First-principles data

We ran r²SCAN on a (010)-oriented La₂Ti₂O₇ surface (Cmc2₁, orthorhombic) (terminated by O over LaO) and found that its specific surface energy is 0.68 J m-2.
When the (111) surface plane of ceria (CeO₂) (terminated by O over Ce) is calculated with r²SCAN, the specific surface energy is 0.86 J m-2. In experiments on CeO2 (Fm-3m), the mean surface energy is 0.86 J/m² (surface enthalpy, hydrated surface, averaged over facets, calorimetry on nanoparticles).
We ran r2SCAN+rVV10 on a (100)-oriented Ba₆Hf₅S₁₆ surface (I4/mmm, tetragonal) (terminated by Ba₆Hf₅S₁₆ over Ba₆Hf₅S₁₆) and found that its specific surface energy is 0.68 J m-2.
We ran r2SCAN+rVV10 on the (102) surface of LaAs2 (P21/c) (ending in LaAs2 over LaAs2) and found that its specific surface energy is 1.11 J m-2.